Calculated properties

Cr5LiS8 (C2/m, no. 12) by DFT (r2SCAN) → atomic volume 16.7 Å^3/atom